DFT (PBE) gives monoclinic B1 C3 Mn1 Sc3 in Cm, no. 8 an average distance from the Mn site to its 4 nearest neighbors of 2.136 angstrom. DFT (PBEsol) gives monoclinic Mn1 O3 Zn2 in Cm, no. 8 an average distance from the Mn site to its 4 nearest neighbors of 2.016 angstrom.